Simulation summary

[DFT-r2SCAN] α-quartz silica (P3₂21, #154), pair made of substitutional Al on the Si site and substitutional Mg on the Si site, C1-symmetric defect with net charge -1: ⟨d(Al–O)⟩ over 3 O neighbors of the defect Al = 1.712 Å, O-O bond distance at the defect site = 1.519 Å, net spin magnetic moment = 0 Bohr magnetons
[DFT-r2SCAN] IGZO (InGaZnO₄) (P2/m, #10), pair made of substitutional Al on the Ga site and an O vacancy defect, C1-symmetry configuration with q = +2, row-wise Ga–Zn order (remark: the structure may be metastable in r2SCAN): ⟨d(Al–O)⟩ over 3 O neighbors of the defect Al = 1.753 Å, net spin magnetic moment = 0 Bohr magnetons